Computed values

PH<sub>3</sub> on GaN(10-10) capped by one F per surface Ga and one H per surface N, undissociated, 1.01 molecules/nm²; r2SCAN+rVV10 (remark: not checked against measurements); adsorption energy, defined as E(adsorbate/surface) − E(surface) − E(free adsorbate): -0.44 eV
bare β-Si3N4(10-10), Al atom (in AlCl; bonded to Cl, and to 3 N of the surface) of reacted AlCl3 (split into AlCl (on N) and 2 × Cl (on Si)), coverage 0.76 per nm²; r2SCAN on r2SCAN+rVV10 geometries (remark: other products may be lower); Al Bader charge (ground state): 2.39 e; Bader charge of Al with the core hole (hole charge included): 2.63 e; increase in the adsorbate's Bader electron population with the core hole (an overestimate of the charge transfer): 0.48
amorphous In-Zn oxide (In:Zn = 5:1), O atom (neighbours Zn at 1.92 Å (which has 4 O), In at 2.08 Å (5 O), In at 2.26 Å (6 O); 2.75 Å from the defect) at an O vacancy with one H 2.6 Å away (charge 0; as H on metal; the missing O was bonded to 3 In; the metals nearest to the vacant site are In at 2.0 Å, In at 2.1 Å, In at 2.3 Å, Zn at 3.3 Å and Zn at 3.3 Å); HSE06 on r2SCAN geometries (remark: not checked against measurements; a learned potential made the glass; it may ionize in a larger cell; this form is never the stable one in HSE06); A<sub>iso</sub>(¹⁷O): -47.9 MHz; principal value of A(¹⁷O) with the smallest magnitude: -36.8 MHz; ¹⁷O hyperfine coupling A<sub>yy</sub> (intermediate-magnitude principal value): -37.8 MHz; ¹⁷O hyperfine coupling A<sub>zz</sub> (largest-magnitude principal value): -69.0 MHz
HZO (HfZrO<sub>4</sub>) (space group Pc), Co dopant on a Hf site, polar orthorhombic phase, Hf and Zr in alternate (001) planes, charge 0, spin 5/2, about C1 symmetry, nucleus: O with 1 Co at 2.05 Å, 2 Zr at 2.13 to 2.25 Å and 1 Hf at 2.26 Å, 2.05 Å from the atom with the most spin; r2SCAN on HSE06 geometries (remark: a lower, rearranged state exists; in a test radical the isotropic part was over 25% off the all-electron value); isotropic ¹⁷O HFCC: -12.6 MHz; ¹⁷O dipolar hyperfine coupling T (A∥ = a<sub>iso</sub> + 2T): -4.55 MHz
amorphous ternary oxide containing indium and zinc in a mole ratio of 1 to 5, Zn atom (bonded to 4 O and 1 H; to 4 O without the defect; 1.81 Å from the defect) at interstitial H (charge -1; as H on metal; nearest metals In at 1.8 Å, Zn at 1.8 Å, Zn at 2.8 Å, Zn at 2.9 Å and Zn at 3.0 Å); HSE06 on r2SCAN geometries (remark: such values missed their lab check; a learned potential made the glass; usually not the lowest form at this charge; the sign means little, as η is near 1); zinc-67 quadrupolar coupling C_Q: -23.5 MHz
near-interface hydrogen interstitial in SiO<sub>2</sub>/Si(001) model 2, 7.0 Å into Si from interface 2, 2 Si bonds at q = +1, 1 Si bonds at q = -1; HSE06 (remark: one site in one model; a metastable level; its depth differs with its charge; this method missed its lab check; includes rebonding); vertical trap level E<sub>T</sub> − E<sub>V</sub>(Si) for charge -1 → 0: 0.35 eV; E<sub>rel</sub> (q: -1 → 0, after the vertical transition): 0.33 eV; 1D configuration coordinate offset ΔQ, charge states 0/-1: 5.0 amu^½ Å
SiCl<sub>3</sub>F* → SiCl<sub>3</sub>* + F* on the Si/Ti-terminated C54-TiSi<sub>2</sub>(131) surface (lattice parameters a < b < c); harmonic transition-state theory on optB88-vdW//rev-vdW-DF2 (remark: the same calculation in rev-vdW-DF2 missed its lab check on barriers; the path may rise further; only an estimate, as no saddle converged; further bonds break past the saddle); log₁₀ of the forward rate constant k<sub>f</sub> (s⁻¹) at 200 °C: 10.9; log₁₀ of the forward rate constant k<sub>f</sub> (s⁻¹) at 300 °C: 11.1; log₁₀ of the forward rate constant k<sub>f</sub> (s⁻¹) at 400 °C: 11.3; 300 °C reverse rate constant per site at unit coverages, log10(k/s⁻¹): -7.2; log10 γ at 300 °C, γ = reaction probability per gas-surface collision: 0.0
amorphous ternary oxide containing indium and zinc in a mole ratio of 2 to 1, In atom (bonded to 5 O; 3.90 Å from the defect) at interstitial H (charge -1; as H on metal; nearest metals Zn at 1.7 Å, In at 2.0 Å, Zn at 2.5 Å, In at 3.1 Å and In at 3.3 Å); r²SCAN (remark: such values missed their lab check, which had only other elements; a learned potential made the glass; usually not the lowest form at this charge; includes a lasting rearrangement of the glass); ¹¹⁵In nuclear quadrupole coupling constant (C_Q): 189 MHz; EFG asymmetry parameter η: 0.66